Within rev-vdW-DF2, an ordered monolayer of the phosphonic acid C6H7O3P (R-PO(OH)2 → RPO3H* + ½ H2, R = phenyl) on clean Cu(111) (4.55 × 10¹⁴ molecules/cm², 2 per cell) (remark: this kind of calculation missed its lab check) is found to have a monolayer height, measured from the uncoated surface's highest atom to the molecules' highest atom with H omitted of 6.8 Å.